formula  symmetry  method  result
CaAlTaO$_{5}$  C2/c, no. 15  r2SCAN meta-GGA  calculated least direct gap 4.56 eV; calculated band gap with spin-orbit coupling 4.44 eV
CaAg2US4  Cm  HSE06 hybrid DFT  calculated least direct gap 1.66 eV
NaRa$_{4}$B$_{3}$N$_{6}$  Im$\bar{3}$m, no. 229  HSE06 hybrid DFT  calculated least direct gap 3.73 eV; calculated band gap with spin-orbit coupling 2.27 eV; calculated least direct gap with spin-orbit coupling 3.52 eV
BiMg$_{2}$ZrO$_{6}$  R3, no. 146  HSE06 hybrid DFT  calculated least direct gap 2.55 eV; calculated band gap with spin-orbit coupling 1.01 eV
Li$_{2}$Ca$_{2}$P$_{6}$O$_{18}$·8H$_{2}$O  P$\bar{1}$, no. 2  HSE06 hybrid DFT  calculated least direct gap 7.41 eV; calculated band gap with spin-orbit coupling 7.34 eV
GaV$_{2}$O$_{6}$  Cm, no. 8  HSE06 hybrid DFT  calculated least direct gap 1.93 eV
Na$_{3}$U$_{2}$VS$_{6}$  C2/m, no. 12  HSE06 hybrid DFT  calculated least direct gap 1.12 eV
Na$_{3}$Ce$_{3}$InS$_{8}$  R$\bar{3}$m, no. 166  HSE06 hybrid DFT  calculated least direct gap 1.25 eV
CeAgCl$_{6}$  C2/m, no. 12  HSE06 hybrid DFT  calculated least direct gap 1.59 eV
Sr2CdWO6  P21/c  r2SCAN meta-GGA  calculated least direct gap 3.72 eV; calculated band gap with spin-orbit coupling 3.53 eV
KTl3Br4  Cmmm  HSE06 hybrid DFT  calculated least direct gap 2.93 eV; calculated band gap with spin-orbit coupling 2.59 eV; calculated least direct gap with spin-orbit coupling 2.60 eV
CsRb$_{2}$AgF$_{5}$  Immm, no. 71  HSE06 hybrid DFT  calculated least direct gap 1.02 eV
CsVHP3O10  C2/c, No. 15  HSE06 hybrid DFT  calculated least direct gap 3.47 eV
Mg3Fe2O5  P-1  HSE06 hybrid DFT  calculated least direct gap 3.04 eV
NaCdInBr$_{4}$  P2$_{1}$/m, no. 11  r²SCAN+rVV10  calculated least direct gap 3.04 eV
RbNa$_{2}$MoO$_{4}$  I$\bar{4}$2m, no. 121  r²SCAN+U  calculated least direct gap 1.35 eV